First-principles data

EuHg3 (0001) in P63/mmc, #194, film thickness 7.6 Å
functional: r²SCAN
remark: not the ground state
surface energy σ: 0.58 J/m^2

Zr2TiO6 (0 0 1) in P42/mnm, #136, film thickness 14.1 Å
functional: SevenNet-l3i5+D3(BJ) (machine-learned potential)
surface energy σ: 2.03 J/m^2

InAlS2 in Ima2, (010) surface, 18.0 Å film
functional: mBEEF
remark: doubtful: it includes the strain energy of another functional's geometry
surface energy σ: 0.34 J/m^2

MgGa2 (1 1 0) in I4/mmm, #139, film thickness 4.3 Å
functional: GAM
surface energy σ: 0.77 J/m^2

Ti2Mo3 (11-20) in R-3m, #166, film thickness 11.0 Å
functional: HSE06
remark: doubtful: it includes the strain energy of another functional's geometry
surface energy σ: 2.58 J/m^2

Ta3VN4 (11-20) in P-6m2, #187, film thickness 4.3 Å
functional: PBEsol
surface energy σ: 3.39 J/m^2

PtAg5 (1 1 0) in P4/mmm, #123, film thickness 8.0 Å
functional: rMS-RPBEl
remark: doubtful: it includes the strain energy of another functional's geometry
surface energy σ: 1.01 J/m^2

Na2Ta2SeS3 (11-20) in P3m1, #156, film thickness 8.5 Å
functional: PBEsol
surface energy σ: 1.24 J/m^2

CaCuSn (10-10) in P-62m, #189, film thickness 12.7 Å
functional: PBEsol
surface energy σ: 1.00 J/m^2

Sr4HgPb2 (0001) in R-3m, #166, film thickness 9.2 Å
functional: PBEsol
surface energy σ: 0.37 J/m^2

NbVRu2 (1 1 0) in P4/mmm, #123, film thickness 4.1 Å
functional: PBEsol
surface energy σ: 2.85 J/m^2

HgZn4S3Te2 in R3m, (11-20) surface, 6.1 Å film
functional: r²SCAN
surface energy σ: 0.29 J/m^2

Sc2HfPd3Ge3 (0 1 0) in Amm2, #38, film thickness 17.4 Å
functional: HSE06
remark: doubtful: it includes the strain energy of another functional's geometry
surface energy σ: 1.78 J/m^2

SrMgSi (1 0 0) in Pnma, #62, film thickness 15.5 Å
functional: r2SCAN+rVV10
surface energy σ: 1.31 J/m^2

Zr4RuRh (1 0 1) in P4/mmm, #123, film thickness 15.6 Å
functional: r²SCAN
surface energy σ: 2.04 J/m^2

LaPtAuAl5 (0 1 0) in Imm2, #44, film thickness 10.9 Å
functional: PBEsol
surface energy σ: 1.40 J/m^2

Ag5Cu3 (1 0 0) in I4mm, #107, film thickness 9.9 Å
functional: PBEsol
surface energy σ: 1.25 J/m^2

Ba2PdSe (11-20) in R-3m, #166, film thickness 6.8 Å
functional: r²SCAN
surface energy σ: 0.68 J/m^2

Ca4BiTe2Br (1 0 0) in I4/mmm, #139, film thickness 6.3 Å
functional: r²SCAN
surface energy σ: 0.33 J/m^2

HfZr2TiN4 in P-6m2, (11-20) surface, 4.6 Å film
functional: HSE06
remark: doubtful: it includes the strain energy of another functional's geometry
surface energy σ: 2.55 J/m^2

Hf2Zr2Nb3N7 (0 0 1) in C2/m, #12, film thickness 14.0 Å
functional: r²SCAN
surface energy σ: 2.14 J/m^2

Sc3Pt2Ga3 (10-10) in P-62m, #189, film thickness 18.3 Å
functional: HSE12
remark: doubtful: it includes the strain energy of another functional's geometry
surface energy σ: 1.72 J/m^2

CaSc4Pd5 (1 1 0) in P4/mmm, #123, film thickness 7.0 Å
functional: PET-MAD-S 1.6 (machine-learned potential)
surface energy σ: 1.19 J/m^2

SrPtGe3 (1 0 0) in I4mm, #107, film thickness 6.7 Å
functional: PET-OMat-S (machine-learned potential)
surface energy σ: 0.68 J/m^2